Calculated properties

gas-phase reaction InCl2(OtBu) → InCl2 + OtBu by a collision-limit estimate on PBE0-D3(BJ) (remark: not checked against measurements) -> log10 of the upper-bound first-order rate constant (s⁻¹) in the high-pressure limit at 200 °C -10.9, log10 of the upper-bound first-order rate constant (s⁻¹) in the high-pressure limit at 300 °C -5.5, log10 of the upper-bound first-order rate constant (s⁻¹) in the high-pressure limit at 400 °C -1.7
gaseous Te(iPr)2 by PBE0-D3(BJ) -> Te-C bond length (central atom to ligand) 2.166 Å, intrinsic atomic orbital partial charge on the central tellurium 0.20 e, net atomic charge of the central tellurium atom by Bader partitioning 0.34 e
gaseous MoCl5, name: molybdenum pentachloride by ωB97X-D3(BJ) -> shortest Mo–Cl bond length (central atom to ligand) 2.187 Å, longest Mo–Cl distance from the central atom to a ligand 2.279 Å, smallest Cl–Mo–Cl bond angle 88 °, ∠(Cl–Mo–Cl)_max 170 °
amorphous SiO2 with 4.1 OH per nm², F atom (in a molecule with no bond to the surface; bonded to Cl; accepting an H bond from O; one of 2 alike) of intact adsorbed ClF3, coverage 0.69 per nm² by r2SCAN ΔSCF on r2SCAN+rVV10 geometries (remark: its lab check passed, but had no case like this; one small patch, and a learned potential made the glass; the surface is metastable, as it has a lower form) -> F 1s XPS binding energy referred to the vacuum level of the surface before adsorption and calibrated to a single measured peak 690.96 eV
cyclo[C(CH2CH3)(SiCl2)CHCHCHCH]* → cyclo[C(CH2CH3)(SiCl)CHCHCHCH]* + Cl* on CsCl-type RuSi(110) with mixed Ru/Si termination by harmonic transition-state theory on optB88-vdW//rev-vdW-DF2 (remark: the same calculation in rev-vdW-DF2 missed its lab check on barriers) -> lg(k_fwd/s⁻¹) at 200 °C 6.0, lg(k_fwd/s⁻¹) at 300 °C 7.2, lg(k_fwd/s⁻¹) at 400 °C 8.0, log₁₀(k_−1/s⁻¹), reverse step, per site with θ = 1 for each reacting adsorbate, T = 300 °C 9.7
F⁻ attack on a Sn(OH)2F-OSn(OH)3 cluster representing SnO2 with Sn–O bond rupture in aqueous medium, microsolvated by 3 extra waters, 1 mol/L etchant, metal binds the entering ligand first by B3LYP-D4/C-PCM (remark: this method missed its lab check; the metal has fewer neighbors than in many solids, so may react far more easily than its film; the metal may hold too few waters; ωB97M-V's barriers on metals are below measured ones; forms with a further bridge, which can be much lower, were left out) -> ΔG at 25 °C from the lower to the upper of the two points defining the ωB97M-V barrier 54.6 kJ mol⁻¹
aqueous oxidation of the Si-Si bond of SiF2-Si on an edge of a ten-atom cage cut from silicon and capped with H, as on a (100) face (a cluster model of silicon) by peracetic acid, stepwise oxidative pathway, 1 M etchant, 3 added explicit waters by ωB97M-V/C-PCM//B3LYP-D4 (remark: this method missed its lab check) -> ΔG‡ at 25 °C (maximum rise in G from the reactants or any prior minimum) 71.5 kJ mol⁻¹, log10 of the Eyring rate constant per bond (s⁻¹) at 25 °C and 1 M etchant 0.3
gaseous CHClBr2⁺, doublet, rearranged, cation of: dibromochloromethane by ωB97X-D3(BJ) -> internuclear separation R(C–H) 1.085 Å, internuclear separation R(C–Cl) 1.694 Å, minimum C-Br distance 1.941 Å
tetragonal Mo5Si3 in I4/mcm by PBEsol + defect scattering theory (remark: not checked against measurements; this defect holds the excess only below a site fraction of about 1e-08 at 400 °C) -> specific residual resistivity of excess Si compensated by V_Mo on 4b sites (dilute limit) 106 μΩ·cm
amorphous Al2O3 layer between (001)-oriented TiN electrodes with an additional 5.2 oxygen atoms per square nanometre, Al atom (bonded to 4 O at 1.78 to 1.80 Å; 3.2 Å into the amorphous Al2O3 from the electrode's outer plane) in a stack by r2SCAN ΔSCF (remark: atoms' shifts narrowly missed their lab check; one small model of the interface; the stack has a lower, rebuilt form; the shift's zero is unsure by a few tenths of an eV; the frozen core made Al's shifts 12% off in test molecules) -> Al 2p core-level shift with respect to the mean binding energy in a-Al2O3 3–5.5 Å from the metal -0.28 eV
BiPdTe in P213, r2SCAN structure by r2SCAN + Boltzmann transport with a constant mean free path (remark: not checked against measurements; without dispersion, so weakly bound layers or chains may lie too far apart) -> transverse orbital magnetoresistance ratio averaged over three axes for field times mean free path of 100 T nm 1.8 %, transverse orbital magnetoresistance ratio averaged over three axes for field times mean free path of 1000 T nm 62 %, orbital Δρ∥/ρ0 averaged over three axes at Bℓ = 100 T·nm 1.0 %, orbital Δρ∥/ρ0 averaged over three axes at Bℓ = 1000 T·nm 32 %
(110)-oriented cubic CoSi surface in P213, outer planes as cut: CoSi/Co/Co/CoSi at depths of 0.0/0.7/0.9/1.6 Å by RPBE//rev-vdW-DF2 (remark: not checked against measurements) -> surface energy σ (at mid-range chemical potentials) 2.30 J/m2
In-Ga-Zn oxide (amorphous, 1:3:2 metal atomic ratio), O atom (neighbours Ga at 1.94 Å (which has 4 O), Ga at 1.94 Å (4 O), Zn at 2.11 Å (4 O), In at 2.24 Å (5 O); 3.72 Å from the defect) at an O vacancy (charge +2; the missing O was bonded to 2 In, 1 Ga and 1 Zn; nearest metals Ga at 2.1 Å, In at 2.3 Å, Zn at 2.5 Å, In at 2.7 Å and Ga at 3.6 Å), spectrum broadened by 1 eV, photon energies calibrated using the experimental ZnO peak by r2SCAN with half a core hole (remark: not checked against measurements; a learned potential made the glass; includes a lasting rearrangement of the glass) -> O K-edge XANES peak height (absolute cross section, peak 1 of 3) 1.29 Mb, maximum cross-section σ_max of O K-edge absorption peak 2 of 3 1.17 Mb, O K-edge absorption cross section at the 3rd of 3 peaks 0.52 Mb
W in Im-3m, interstitial N, most stable site, N next to 6 W by r2SCAN -> net Bader charge of nitrogen -1.61 e, volume of the N atom's Bader basin 8.3 Å³
uncovered (0001) face of cobalt, C atom (in C6H5S; bonded to 2 C and S, and to Co of the surface) of reacted PhSH (split into C6H5S (on Co) and H (on Co)), θ = 1.19 nm⁻² by RPBE ΔSCF on r2SCAN+rVV10 geometries (remark: not checked against measurements; other products may be lower) -> core-level C 1s binding-energy shift (relative to C bonded to 2 C and S in gaseous PhSH, after adding the adsorbate-free surface's work function) -1.61 eV
single gas-phase pair of neutral Cl and Co atoms, lowest electronic state found, relative to the separated-atom limit by scalar-relativistic PBE0 (remark: not checked against measurements) -> interaction energy at a separation of 0.2 Å 8737.5 eV, interaction energy at a separation of 0.25 Å 5465.7 eV, interaction energy at a separation of 0.3 Å 3569.5 eV, interaction energy at a separation of 0.35 Å 2398.3 eV, interaction energy at a separation of 0.4 Å 1660.0 eV, interaction energy at a separation of 0.45 Å 1189.1 eV
hcp Ru in P63/mmc, substitutional titanium dopant by RPBE (remark: the same calculation in PBEsol missed its lab check) -> V_rel 1.9 Å³, slope of the defect formation energy versus biaxial strain in the (001) plane (tensile positive) -33 meV/%, ∂E_form/∂ε for [100] uniaxial loading with free lateral relaxation, tensile strain positive -12 meV/%
otherwise H-covered 4H-SiC(000-1), reaction SiH2(g) → SiH2* (addition to dangling bonds; the Si atom bridges the two sites) at two neighbouring top atoms (bare C and bare C), 0.98 nm² cell by RPBE//r2SCAN+rVV10 (remark: not checked against measurements; a structure isn't fully relaxed) -> ΔE_rxn from the separated reactants to the product -4.52 eV
Pt_n cluster (n = 3) on a clean wurtzite ZnO(10-10) slab, most stable configuration found, no reaction with the surface by r2SCAN+rVV10 (remark: this method missed its lab check; rests on an intact structure that is metastable against reacting with the surface; the flat form isn't level) -> Eb/n relative to isolated adatoms (positive = attractive) 1.08 eV, E_(N−1) + E1 − EN (adsorbed clusters and isolated adatom) 2.00 eV, formation energy per atom relative to the bulk metal 1.94 eV, cohesive energy per atom of the adsorbed cluster, including its bonding to the surface, vs. free atoms (positive = bound) 4.17 eV
N_O in amorphous In-Ga-Zn-O (In:Ga:Zn = 5:1:3), replacing O that had bonds to Zn (1.99 and 2.12 Å) and In (2.08 and 2.19 Å), n-type limit (EF at CBM), ½N2 and ½O2 reservoirs by HISS (remark: a learned potential made the glass; not checked against measurements, and a related check on crystals missed; a single hole may be bound too weakly; one site in one model; may include the glass's own relaxation) -> energy of formation for charge state 0 4.69 eV
one additional Ru atom in an amorphous SiOₓ network with x = 1.5, 0 charge state, average over supercells by PBEsol on r2SCAN geometries (remark: not checked against measurements; the glass is a bond-switching model; an electronic state is unsure; may be too low, as a lower state was found) -> barrier to diffuse 10 Å from its lowest-energy site 4.63 eV
reaction Hf(N(CH3)2)(NH)* → Hf(N(CH3)2)N* + H* on Hf/N-terminated HfN(100) by harmonic transition-state theory on RPBE//rev-vdW-DF2 (remark: the program warned about an electronic state; the barrier may be too low, as DFT didn't follow the whole path) -> lg(k_fwd/s⁻¹) at 200 °C 1.0, lg(k_fwd/s⁻¹) at 300 °C 3.1, lg(k_fwd/s⁻¹) at 400 °C 4.5, log₁₀(k_−1/s⁻¹), reverse step, per site with θ = 1 for each reacting adsorbate, T = 300 °C 6.2
the gas-phase reaction Rh(C2H4)2(acac) → Rh(C2H4)(acac) + C2H4, acac: acetylacetonate by optB88-vdW//PBE0-D3(BJ) (remark: not checked against measurements) -> molar enthalpy of reaction at 298 K 176.0 kJ mol⁻¹
gaseous Hf(MeCp)(NMe2)⁻, doublet, anion of: (dimethylamido)(methylcyclopentadienyl)hafnium by ωB97M-V//ωB97X-D3(BJ) -> Eel(quartet) − Eel(doublet) 0.66 eV